Simulation summary

crystal	symmetry	case	functional	remark	result	experimental value
hexagonal bismuth telluroiodide	P6_3mc	two-dimensional structure, 1-layer	r2SCAN+D3(BJ)	-	mean electron effective mass 0.21 electron masses	-
orthorhombic Y2Sc3N5	Immm	(010) slab, 7.0-Å-thick slab	PBE	-	mean distance to the nearest neighbour 2.271 Å; distance between the film's outermost nuclei 4.642 Å; shortest distance between two atoms 2.228 Å	-
monoclinic ordered InBr0.5I0.5	C2/m	-	PBEsol	-	mean electron effective mass 0.18 electron masses	-
manganese phosphorus triselenide	-	two-dimensional structure	HSE06	-	net magnetic moment 1.00 μB per atom	-
hexagonal Ti5Ga3	P6_3/mcm	zinc incorporated on the gallium sublattice, dopant: Zn, 16.7%	MS2	-	density of states within about 0.4 eV of the Fermi level 0.996 states/eV per atom	-
Al2InGa3N3P3	P31m	neutral Ga-on-Al antisite, 36-atom cell, from the pure elements	LDA	doubtful: it includes the strain energy of another functional's geometry	formation energy 1.36 eV	-
ordered W0.5Mo0.5Te2	-	two-dimensional structure	PBEsol	-	work function 4.43 eV	-
Sn5Si7	P1	neutral Si vacancy (site 1 of 7), 24-atom cell, Sn-rich	PBEsol	doubtful	formation energy 0.68 eV	-
rhombohedral Zr2Co2PSb	R3m	-	PBE	-	lattice constant a 4.170 Å; lattice constant c 20.56 Å	-
β-brass (CuZn)	-	-	PBE	-	density of states within about 0.2 eV of the Fermi level 0.252 states/eV per atom; mean Fermi velocity 13.40 10⁵ m/s	-
fcc copper	-	(001) slab, 7.2-Å-thick slab	PBE	-	surface energy 1.45 J/m²	Cu (fcc, Fm-3m): mean surface energy 1.7 J/m²
orthorhombic HfTa2Si6	C222	(001) slab, 13.3-Å-thick slab	PBEsol	-	mean distance to the nearest neighbour 2.581 Å; distance between the film's outermost nuclei 11.23 Å; shortest distance between two atoms 2.552 Å	-
CsK3Cl4	Pm-3m	neutral K-on-Cs antisite, 32-atom cell, from the pure elements	PBE+D3	-	formation energy -0.26 eV	-
trigonal MoCrS2Se2	P3m1	-	PBE+D3(BJ)	-	lattice constant a 3.167 Å; lattice constant c 12.29 Å	-
orthorhombic lanthanum borate	Pnma	(010) slab, 10.2-Å-thick slab	PBEsol	-	ionization potential 6.35 eV	-
MgZn4S4Se	R3m	(11-20) surface, 7.7 Å film	r2SCAN	-	calculated smallest direct gap 2.977 eV	-
monoclinic Hf2ZrS2Se4	Cm	two-dimensional structure, 1-layer	SevenNet-0+D3(BJ) (machine-learned potential)	-	formation energy -1.35 eV per atom	-
hexagonal ordered Ta0.8Nb0.2N	P-6m2	carbon incorporated on the nitrogen sublattice (site 2 of 3), dopant: C, 5%	r2SCAN	doubtful	density of states within about 0.4 eV of the Fermi level 0.118 states/eV per atom	-
rock-salt PbSe	Fm-3m	neutral F interstitial, 32-atom cell, Pb-rich	LDA	-	formation energy -2.07 eV	-
orthorhombic Ge5Si	Imm2	(010) slab, 12.1 Å slab, dangling bonds saturated with H	PET-MAD-S 1.6 (machine-learned potential)	-	surface energy relative to the bulk and H2 molecules 0.441 J/m²	-
orthorhombic ordered Hf0.2Zr0.8N	Immm	-	RPBE	-	formation energy -1.77 eV per atom	-
θ-alumina	C2/m	(100) slab, 11.5-Å-thick slab	PBEsol	-	mean distance to the nearest neighbour 1.792 Å; distance between the film's outermost nuclei 9.631 Å; shortest distance between two atoms 1.756 Å	-
1T-titanium diselenide	-	two-dimensional structure, 3L	PBE+rVV10L	-	density of states within about 0.2 eV of the Fermi level 0.297 states/eV per atom	-
rhombohedral RuCuAl4	R-3m	neutral ruthenium-site vacancy, pure-element reservoirs, 24-atom supercell	MS2	doubtful: it includes the strain energy of another functional's geometry	formation energy 1.47 eV	-